Calculated properties

Task: estimate the DFT-r2SCAN result for TaVN₂ (P6̄m2, no. 187) (ordered, space group P6̄m2, 100% unlike pairs).
Answer: density of electronic states g(E) within roughly 0.4 eV on either side of the Fermi level 0.566 states/eV per atom and relative energy E_rel (reference: P3m1 ordering) -8.177 meV atom⁻¹